Calculations on a nanosheet of germanium(II) oxide (GeO) with GGA-PBE yield an ionization potential (IP) of 5.5 eV.

With PBEsol+D3(BJ), we obtain for a nanosheet of boron nitride (BN) an ionization potential (IP) of 6.0 eV.

Calculations on a nanosheet of ordered WS1.5Se0.5 with HSE06@PBE (remark: doubtful) yield an ionization potential (IP) of 5.5 eV.

Calculations on a nanosheet of SnSb2S2Te2 (biaxially strained in plane by +1%) with GGA-PBEsol (remark: doubtful) yield an ionization potential (IP) of 4.7 eV.

With PBE0@PBE, we obtain for a nanosheet of zirconium diselenide (ZrSe2) (uniaxial ε = +2.4% along the shortest lattice translation) an ionization potential (IP) of 6.3 eV.

With GGA-PBE, we obtain for a sheet of In2TeSe (remark: doubtful) an ionization potential (IP) of 5.4 eV.

With LAK, we obtain for a nanosheet of ordered Hf0.5Zr0.5Se2 an ionization potential (IP) of 5.9 eV.

Calculations on a sheet of GeInSbTe4 with GGA-PBEsol (remark: doubtful) yield an ionization potential (IP) of 5.2 eV.

With GGA-PBE, we obtain for a nanosheet of Pt3TeSSe4 (uniaxial ε = +0.8% along the shortest lattice translation) (remark: doubtful) an ionization potential (IP) of 5.8 eV.

With HSE, we obtain for a nanosheet of FeScCl6 (biaxially strained in plane by -1%) an ionization potential (IP) of 8.7 eV.

Calculations on a nanosheet of Cd2PI (lattice parameters set to Cd2AsI values) with PBE+D3(BJ) yield an ionization potential (IP) of 4.5 eV.

With GGA-PBE, we obtain for a sheet of Zr2N2ClBr (remark: doubtful) an ionization potential (IP) of 6.7 eV.

With GGA-PBE, we obtain for a sheet of V2O5 an ionization potential (IP) of 8.8 eV.

Calculations on a nanosheet of titanium(IV) sulfide (TiS2) with GGA-PBE yield an ionization potential (IP) of 5.8 eV.

Calculations on a sheet of NiCl2 with HSE yield an ionization potential (IP) of 7.9 eV.

Calculations on a sheet of GdYBr6 (-0.5% biaxial strain in its plane) with GGA-PBE yield an ionization potential (IP) of 7.5 eV.

Calculations on a nanosheet of BiSbSe3 (biaxially strained in plane by +1.2%) with GGA-PBEsol yield an ionization potential (IP) of 5.7 eV.

Calculations on a nanosheet of manganese phosphorus trisulfide (MnPS3) with r²SCAN (remark: not the ground state) yield an ionization potential (IP) of 5.7 eV.

Calculations on a sheet of VReSe2S2 with GGA-PBE (remark: doubtful) yield an ionization potential (IP) of 5.3 eV.

With HSE, we obtain for a sheet of PbFI an ionization potential (IP) of 7.2 eV.

Calculations on a nanosheet of TiZrSnS6 with GGA-PBEsol yield an ionization potential (IP) of 6.5 eV.

Calculations on a nanosheet of MoWS2Se2 (biaxially strained in plane by +3.2%) with PBE+rVV10L (remark: doubtful) yield an ionization potential (IP) of 5.3 eV.

With GGA-PBE, we obtain for a nanosheet of ordered In0.5Ga0.5Se (lattice parameters set to InGaS2 values) (remark: doubtful) an ionization potential (IP) of 5.4 eV.

Calculations on a nanosheet of gallium(II) telluride (GaTe) (biaxially strained in plane by +1.5%) with HSE06@PBE yield an ionization potential (IP) of 5.6 eV.